PBEsol ΔSCF on r²SCAN+rVV10 geometries run on bare Rh(111), Cl atom (bonded to P, and to Rh of the surface) of intact adsorbed PCl3, coverage 1.01 per nm² (remark: not checked against measurements; at best metastable, as a reacted form is lower) finished: Cl 2p3/2 BE shift (after adding the work function of the surface without adsorbates, reference: Cl attached to P in PCl₃ vapor) = -1.98 eV
PBEsol ΔSCF on r²SCAN+rVV10 geometries run on clean wurtzite ZnO(10-10), Cl atom (in Cl2Si; bonded to Si; one of 2 alike) of the adsorbed product of the step SiCl3* → SiCl2* + Cl* (earlier: Si2Cl6 dissociates at its bond to SiCl3; SiCl3 = trichlorosilyl), at a coverage of 0.75/nm² (remark: not checked against measurements; the product may have lower forms) finished: ΔBE(Cl 2p3/2) vs. Cl bonded to Si in Si₂Cl₆(g) = -0.97 eV
r²SCAN ΔSCF on r²SCAN+rVV10 geometries run on bare monoclinic-phase HfO₂ (-111) substrate, Cl atom (bonded to 2 Hf of the surface) of the adsorbed product of the step ZrCl4 → ZrCl3* + Cl*, at a coverage of 0.76/nm² (remark: not checked against measurements; the product may have lower forms) finished: ΔBE(Cl 2p3/2) vs. Cl bonded to Zr in ZrCl₄(g) = -2.58 eV, initial-state term of ΔEB(Cl 2p3/2) relative to Cl attached to Zr in ZrCl₄ gas = -1.32 eV, final-state term of ΔBE(Cl 2p3/2) vs. gas-phase ZrCl₄ (reference Cl bonded to Zr) = -1.26 eV
r²SCAN ΔSCF on r²SCAN+rVV10 geometries run on bare (100)-oriented germanium surface with asymmetric dimers in a primitive (2×2) pattern, Cl atom (bonded to Ge of the surface; one of 2 alike) of reacted GeCl4 (split into Cl2Ge (on Ge) and 2 × Cl (on Ge)), at a coverage of 0.78/nm² (remark: not checked against measurements; other products may be lower) finished: ΔBE(Cl 2p3/2) vs. Cl bonded to Ge in GeCl₄(g) = -3.64 eV, initial-state term of ΔEB(Cl 2p3/2) relative to Cl attached to Ge in GeCl₄ gas = -1.51 eV, final-state term of ΔBE(Cl 2p3/2) vs. gas-phase GeCl₄ (reference Cl bonded to Ge) = -2.13 eV